Calculated properties

Calculations on Ca on Al's site next to Ge on Al's site in wurtzite AlN (space group P63mc) (charge +1, spin 1/2, about C1 symmetry, nucleus: Al with 4 N at 1.86 to 1.90 Å, 1.9 Å from the atom with the most spin, the higher in isotropic coupling's size of 2 such) with DD-PBE0 on HSE06 geometries yield a ²⁷Al nuclear quadrupole coupling constant (NQCC) of 6.39 MHz and a Voronoi atomic spin population ρ of -0.004 electrons. With LAK on r2SCAN geometries, we obtain for an O atom (bonded to 3 Ga; 3.78 Å from the defect) at interstitial H (charge -1; as a hydroxyl; nearest metals Ga at 2.4 Å, Ga at 2.5 Å, Ga at 2.5 Å, Ga at 2.7 Å and Ga at 2.8 Å) in a-In-Ga-O (cation ratio In:Ga = 1:5) (remark: such values missed their lab check; a learned potential made the glass; metals trap two of the electrons, and in HSE06 such forms are almost never as stable as charge +1) a NQCC C_Q for ¹⁷O of 5.71 MHz. With LC-ωPBE-D3(BJ)/SMD//B3LYP-D4, we obtain for the aqueous cleavage of the Si-N bond of Si(OH)F2-NHSiH3 (a cluster model of silicon nitride) by two HF (3 further explicit waters, etchant at 1 mol/L, its parts already together, associative path) (remark: this method missed its lab check) a G(reactant complex) − G(separated reactants) at 25 °C of 29.0 kJ/mol, a ΔG at 25 °C from the separated reactants to the first transition state (Si–F bond formation with hydrogen transfer) of 40.5 kJ/mol, a Gibbs energy change from the separated reactants to the first intermediate (adduct) at 25 °C of 16.2 kJ/mol, a Gibbs free energy change from the isolated reactants to the second transition state (hydrogen transfer) at 25 °C of 13.8 kJ/mol, a Gibbs free energy of the second intermediate (adduct) relative to the separated reactants at 25 °C of -9.7 kJ/mol and a relative free energy of the product complex (PC) at 25 °C, with the sum of the isolated reactants set to zero of -59.2 kJ/mol. With DFT-HSE06, we obtain for the silicon-vacancy pair (Si$_{\mathrm{La}}$–V$_{\mathrm{O}}$) in hexagonal lanthana (space group No. 164) (charge 0, spin 1/2, on the O site with 4 La at a mean 2.39 Å, about Cs symmetry, nucleus: La with 6 O at 2.38 to 2.76 Å, with the most spin, mean of 2 alike) (remark: hardly checked against measurements for such a metal; this charge is never the stable one; the orbital term is left out, and may be large; the isotropic part lacks core polarization) a lanthanum-139 principal hyperfine constant closest to zero of 101 MHz, an intermediate-magnitude principal value of the HFC tensor A(¹³⁹La) of 106 MHz and a lanthanum-139 principal hyperfine constant A$_{zz}$ (largest in magnitude) of 155 MHz. Calculations on a Si vacancy near the interface of ZrO2/SiO2 on Si(001) (7.2 Å into the Si from interface 1, the upper (001) face of Si against SiO2, at a site bonded to 4 Si, Fermi level at the VBM of Si, against Si) with DFT-HSE06 (remark: one site in one model; not converged with the cell's size; not checked against measurements) yield a ΔH$_f$ (q = -2) of 5.69 eV. With RPBE//rev-vdW-DF2, we obtain for CH$_2$OH* dissociation into CH$_2$* + OH* on the silicon-terminated (210) surface of HfSi (b < c < a setting) a barrier height from the adsorbed reactant to the transition state of 0.48 eV. Calculations on gaseous RhF3 (name: rhodium trifluoride) with binary-encounter-Bethe (BEB) theory on G0W0 levels//ωB97X-D3(BJ) (remark: not checked against measurements) yield a ⟨σ$_{ion}$ v⟩ for Maxwellian electrons at kT_e = 2 eV of 5.9e-17 m³/s, a ⟨σ$_{ion}$ v⟩ for Maxwellian electrons at kT_e = 3 eV of 7.2e-16 m³/s, a ⟨σ$_{ion}$ v⟩ for Maxwellian electrons at kT_e = 5 eV of 6.4e-15 m³/s and a ⟨σ$_{ion}$ v⟩ for Maxwellian electrons at kT_e = 10 eV of 4.3e-14 m³/s. With dielectric-dependent r2SCAN hybrid on r2SCAN geometries, we obtain for Li interstitial at the P core of the perfect 60° dislocation in InP (indium phosphide) (space group No. 216) (Burgers vector 1/2⟨110⟩, line along ⟨110⟩, glide plane (111), core structure: glide set, with a 5/7 ring and a single period, one defect per 16.7 Å of line) (remark: the same calculation in r2SCAN missed its lab check in Si; includes the potential of a charged line, which depends on the cell) a binding energy to the dislocation in charge state +1 (positive = attractive) of 0.54 eV. Calculations on a Zn atom (bonded to 4 O; 3.94 Å from the defect) at interstitial H (charge -1; as a hydroxyl; nearest metals In at 2.4 Å, In at 2.7 Å, In at 2.8 Å, Ga at 2.9 Å and In at 3.4 Å) in a-In–Ga–Zn–O with cation ratio In:Ga:Zn = 10:1:1 with LAK on r2SCAN geometries (remark: such values missed their lab check; a learned potential made the glass; the structure isn't a minimum in HSE06; it may ionize in a larger cell; metals trap two of the electrons, and in HSE06 such forms are almost never as stable as charge +1; includes a lasting rearrangement of the glass) yield a ⁶⁷Zn C_Q of 29.0 MHz. With r2SCAN on HSE06 geometries, we obtain for Ag on Zn's site next to N on O's site in wurtzite ZnO (space group P63mc) (charge +2, spin 1, about Cs symmetry, nucleus: O with 4 Zn at 1.90 to 2.01 Å, 2.86 Å from the atom with the most spin, mean of 2 alike) a ¹⁷O quadrupolar coupling constant C$_Q$ of -1.45 MHz and a Voronoi atomic spin population ρ of 0.022 electrons. With DFT-PBEsol, we obtain for the band of the O-H stretch of hydrogen-bonded OH bonded to two Al (the 4th highest in wavenumber of 4 such; one mode per cell) at the reacting site after the step O-H* + (O)2HfCl2* → (O)3HfCl* + HCl (earlier: HfCl4 binds at O-H and loses Cl as HCl, then the grafted group loses Cl as HCl to another O-H) on OH-terminated α-Al$_2$O$_3$(0001) with 15.3 bridging OH nm⁻² (simulation cell of 1.4 nm²) (remark: not checked against measurements; the product may have lower forms; rough, from few k-points) an absolute IR intensity A per cell (E ∥ surface, both directions summed) of 780 km/mol. With r2SCAN+rVV10, we obtain for a C atom (bonded to 3 H and N; one of 2 alike) of intact adsorbed SiH3(NMe2) on (110) surface of molybdenum with a 2×1 superstructure of oxygen in threefold hollows at half-monolayer coverage (coverage = 0.89/nm2) (remark: at best metastable, as a reacted form is lower) a shortest C–H bond length of 1.09 Å, a maximum C–H bond length of 1.10 Å, a d(C–N) of 1.46 Å and a z − z(top heavy atom of the adsorbate-free surface) of 2.9 Å. Calculations on Al on Zr's site next to Cl on O's site in monoclinic ZrO2 (space group P21/c) (in its lowest form at each charge) with DD-r2SCAN (remark: not checked against measurements) yield a relaxation volume in charge state 0 of 5.6 Å3, a slope of the defect formation energy versus biaxial strain in the (001) plane (tensile positive) for charge state 0 of 40 meV/% and a formation energy change per unit tensile strain under [100] uniaxial stress, defect charge 0 of -26 meV/%. With r2SCAN+rVV10, we obtain for the reaction Ca-O + NH3 → Ca-NH2 + H-O of one molecule with one Ca-O bond in amorphous CaMgSi2O6 (at one 2.44 Å bond picked as typical, with the attacked Ca bonded to 5 O, and the leaving O to 1 Si, 1 Mg and 2 Ca at angles of 90°, 95° and 123° to the bond, at the transition state) (remark: a learned potential made the glass; other bonds change too; a higher saddle may lie on the way) a q$_{Bader}$(attacked Ca) of 1.64 e, an AIM charge on the departing oxygen atom of -1.52 e, a Bader effective charge of the N atom originating from the molecule of -1.40 e and a Bader charge q(H) of the transferred atom of 0.58 e. Calculations on the recoil ejection of Co from the surface of bare Co(0001) (kick 50° from the outward normal at a random open azimuth to the Co atom, which has 9 Co-Co bonds to the surface and is outermost, 0.63 nm² cell at 0 K) with r2SCAN+rVV10 on r2SCAN geometries (remark: the same calculation in r2SCAN missed its lab check on differences between elements' cohesive energies) yield an unrelaxed removal energy of neutral Co (all atoms fixed) of 6.25 eV. Calculations on Zr on Ga's site next to interstitial H in beta-Ga2O3 (space group C2/m) (charge 0, on the Ga site with 6 O at 1.94 to 2.07 Å) with DFT-r2SCAN yield a ⟨q$_{Bader}$⟩ over 2 O atoms at 3.1 Å from the defect centre of -1.33 e, a ⟨q$_{Bader}$⟩ over 2 O atoms at 3.5 Å from the defect centre of -1.30 e, a ⟨q$_{Bader}$⟩ over 2 Ga atoms at 3.5 Å from the defect centre of 2.00 e, a Ga Bader charge (one atom, 3.8 Å from the defect center) of 1.91 e, a Ga Bader charge (one atom, 3.9 Å from the defect center) of 2.00 e and a Ga Bader charge (one atom, 4.2 Å from the defect center) of 1.99 e. Calculations on an intermediate of the gas-phase protolysis Rh(hfac)(CO)2 + (CH3)2NNH2 → Rh(CH3N(CH3)NH)(CO)2 + Hhfac (singlet, whose only reacting bonds are the old H-N and the new Rh-N; Hhfac: hexafluoroacetylacetone (enol), hfac: hexafluoroacetylacetonate) with PBE0-D3(BJ)//ωB97X-D3(BJ) (remark: not checked against measurements) yield a relative enthalpy at 298 K (vs. separated reactants) of 0.9 kJ/mol. Calculations on the reaction AlH2(Cp)* → AlH2* + (Cp)* on Al-terminated NiAl(100) with harmonic transition-state theory on RPBE//rev-vdW-DF2 (remark: the barrier may be far too high, as the top wasn't joined to the reactant; no saddle, as the path falls straight to the products) yield a log10 of the site-normalized backward rate constant in s⁻¹ at unit coverages, 300 °C of 2.9 and a log10 of the reactive sticking coefficient at 300 °C of 0.0. Calculations on the reaction 1/2 O2(g) → O(surface) on Ge(100)-(2×1) with each dimer capped by two H, one per atom, plus 3.1 adsorbed O per nm² (cell area 1.28 nm²) with r2SCAN+rVV10 (remark: this method missed its lab check on metals; a rebuilt layer, which a real surface needn't reach) yield an average reaction energy from zero to this coverage of -2.67 eV and an average ΔE of reaction over the coverage range from 1.6 per nm² to the present coverage of -2.71 eV. Calculations on the reaction N2O* → NO* + N* on Ir(111) precovered with 9.7 O per nm² (1.03 nm² cell) with harmonic transition-state theory on RPBE//rev-vdW-DF2 (remark: the layer rearranges into a higher form than its reference, and a lower one may exist; the search may have missed a lower arrangement of the layer; the reactant is unbound in this method, so this means little) yield a log10 k$_f$(200 °C) in s⁻¹ of -8.2, a log10 k$_f$(300 °C) in s⁻¹ of -4.9 and a log10 k$_f$(400 °C) in s⁻¹ of -2.6. With HISS, we obtain for a normal Si–Si bond carrying 2 additional H atoms close to the interface of Si$_4$O$_5$N$_2$ on Si(001) (located in Si, interface 1 at a distance of 1.0 Å) (remark: one site in one model; a metastable level in HSE06; its rebonding leaves an atom further out short of a bond; the defect moves or rebonds away from this site; the same calculation in HSE06 missed its lab check) a thermodynamic transition level ε(+2/+1) relative to the Si valence band maximum of 0.72 eV. Calculations on a Si atom (bonded to 1 H at 1.50 Å and 3 O at 1.61 to 1.63 Å; bonded to the added H; 1.1 Å into the amorphous SiO2 from the interface) at interstitial H (charge -1; 0.5 Å into the amorphous SiO2 from the interface) in a stack of layer of (001)-oriented m-HfO$_2$ with an amorphous SiO$_2$ underlayer with r2SCAN ΔSCF on HSE06 geometries (remark: atoms' shifts narrowly missed their lab check; one small model of the interface; the frozen core made Si's shifts 12% too large in test molecules) yield a Si 2p BE shift (reference: mean peak position inside the amorphous SiO$_2$, defect absent) of -1.02 eV. With DFT-r2SCAN, we obtain for dissolved Rh in Ta2N (space group P-31m) (rich limits set by the pure elements or spontaneous vacancies, ignoring other compounds) (remark: not checked against measurements; a lower, disordered structure isn't counted; this route is in doubt) an equilibrium interstitial diffusion activation energy Q in the Ta-rich limit, measured from its lowest-energy site of 4.74 eV and an equilibrium interstitial diffusion activation energy Q in the N-rich limit, measured from its lowest-energy site of 6.28 eV. Calculations on the ligand transfer Cl* + CF3COOH → CF3COO* + HCl, which hands CF3COO to a top Hf atom (originally bonded to 4 O and 3 Cl) on chlorinated ($\bar{1}$11)-oriented slab of monoclinic HfO$_2$ with 9.2 × 10¹⁴ chlorine atoms per cm² (cell area 1.31 nm²) with transition-state theory on ωB97M-V//r2SCAN+rVV10 (remark: r2SCAN+rVV10 missed its lab check on barriers; a lower path may exist; includes the strain of a crowded layer) yield a log10 of the rate per vacant site in s⁻¹ for barrier crossing from the gas phase, 1 Torr and 150 °C of -12.3, a log10 of the rate per vacant site in s⁻¹ for barrier crossing from the gas phase, 1 Torr and 250 °C of -9.9, a log10 of the rate per vacant site in s⁻¹ for barrier crossing from the gas phase, 1 Torr and 350 °C of -8.3, a log10 of the rate constant (s⁻¹) from the adsorbed state at 150 °C of -6.3, a log10 of the rate constant (s⁻¹) from the adsorbed state at 250 °C of -2.9 and a log10 of the rate constant (s⁻¹) from the adsorbed state at 350 °C of -0.6.